| compound | case | method | remark | result |
|---|---|---|---|---|
| the transition state of the gas-phase abstraction Co(tmeda)Cl2 + OH → Co(CH3N(CH2)CH2CH2N(CH3)CH3)Cl2 + H2O | triplet path; tmeda: tetramethylethylenediamine | ωB97X-D3(BJ) | spin-contaminated | C-H distance (breaking bond) 1.18 Å; MBO of the breaking C–H bond 0.76; length of the developing oxygen–hydrogen bond 1.51 Å; Mayer bond order between the bond-forming O and H atoms 0.21 |
| pre-reaction complex for the gas-phase abstraction reaction Zn(C2H5)2 + O → Zn(C2H4)(C2H5) + OH | triplet | ωB97X-D3(BJ) | - | carbon–hydrogen distance for the bond that the reaction cleaves 1.10 Å; C–H Mayer BO (bond cleaved in the reaction) 0.95; r(O–H) for the bond made in the reaction 2.33 Å; MBO of the O–H bond that forms in the reaction 0.00 |
| gas-phase AlH(CH3)2 + CF3 → AlH(CH2)(CH3) + CHF3 abstraction transition state | doublet path | ωB97X-D3(BJ) | - | C-H distance (breaking bond) 1.28 Å; MBO of the breaking C–H bond 0.59; length of the developing carbon–hydrogen bond 1.44 Å; Mayer bond order between the bond-forming C and H atoms 0.41 |
| transition state of the gas-phase oxidative addition Rh(hfac)(CO) + CH4 → RhH(hfac)(CH3)(CO) | singlet path, step 2 of 2; hfac: hexafluoroacetylacetonate | ωB97X-D3(BJ) | - | carbon–hydrogen distance for the bond that the reaction cleaves 1.66 Å; C–H Mayer BO (bond cleaved in the reaction) 0.22; r(Rh–C) for the bond made in the reaction 2.08 Å; MBO of the Rh–C bond that forms in the reaction 0.88; r(Rh–H) for the bond made in the reaction 1.52 Å; MBO of the Rh–H bond that forms in the reaction 0.79 |
| gas-phase reaction Cu(C5H7O2)2 + O → Cu(CH3C(O)CHC(CH2)O)(C5H7O2) + OH | acac: acetylacetonate | ωB97X-D3(BJ) | - | reacting C-H bond length in reactant 1 1.10 Å; BO_Mayer(C–H) of the reacting bond in reactant 1 0.95; Hirshfeld atomic charge on copper in reactant 1 0.65 e; Hirshfeld partial charge on C at the reaction center of the first reactant -0.11 e |
| the reactant complex of the gas-phase abstraction Pt(MeCp)(CH3)3 + F → Pt(cyclo[C(CH2)CHCHCHCH])(CH3)3 + HF | doublet | ωB97X-D3(BJ) | - | carbon–hydrogen distance for the bond that the reaction cleaves 1.10 Å; C–H Mayer BO (bond cleaved in the reaction) 0.93; r(F–H) for the bond made in the reaction 2.40 Å; MBO of the F–H bond that forms in the reaction 0.00 |
| complex between the products Al(CH3CH)(C2H5)2 and OH of the gas-phase Al(C2H5)3 + O abstraction reaction | triplet | ωB97X-D3(BJ) | - | carbon–hydrogen distance for the bond that the reaction cleaves 3.95 Å; C–H Mayer BO (bond cleaved in the reaction) 0.00; r(O–H) for the bond made in the reaction 0.96 Å; MBO of the O–H bond that forms in the reaction 0.94 |
| reactant complex of the gas-phase abstraction Mo((CH3)3CN)2Cl2 + H → Mo(CH3C(CH2)(CH3)N)((CH3)3CN)Cl2 + H2 | doublet | ωB97X-D3(BJ) | - | carbon–hydrogen distance for the bond that the reaction cleaves 1.10 Å; C–H Mayer BO (bond cleaved in the reaction) 0.97; internuclear distance R(H–H) of the bond created by the reaction 3.19 Å; H–H Mayer bond order (bond formed in the reaction) 0.00 |
| transition state of the gas-phase abstraction MoH2(EtCp)2 + H → MoH2(cyclo[C(CH2CH2)CHCHCHCH])(EtCp) + H2 | doublet path | ωB97X-D3(BJ) | - | C-H distance (breaking bond) 1.39 Å; MBO of the breaking C–H bond 0.44; hydrogen–hydrogen separation in the developing bond 0.93 Å; H-H Mayer bond order (forming bond) 0.55 |
| the reactant complex of the gas-phase abstraction Sb(N(CH3)2)3 + H → Sb(CH3NCH2)(N(CH3)2)2 + H2 | doublet | ωB97X-D3(BJ) | - | carbon–hydrogen distance for the bond that the reaction cleaves 1.10 Å; C–H Mayer BO (bond cleaved in the reaction) 0.95; internuclear distance R(H–H) of the bond created by the reaction 2.19 Å; H–H Mayer bond order (bond formed in the reaction) 0.00 |
| gas-phase abstraction Pt(CH3)3Cp + O → Pt(CH2)(CH3)2Cp + OH | - | ωB97X-D3(BJ) | - | reacting C-H bond length in reactant 1 1.10 Å; BO_Mayer(C–H) of the reacting bond in reactant 1 0.94; Hirshfeld atomic charge on platinum in reactant 1 0.49 e; Hirshfeld partial charge on C at the reaction center of the first reactant -0.22 e |
| the transition state of the gas-phase abstraction Ti(CH3)Cl3 + Cl → Ti(CH2)Cl3 + HCl | doublet path | ωB97X-D3(BJ) | - | C-H distance (breaking bond) 1.36 Å; MBO of the breaking C–H bond 0.40; length of the developing chlorine–hydrogen bond 1.48 Å; Mayer bond order between the bond-forming Cl and H atoms 0.58 |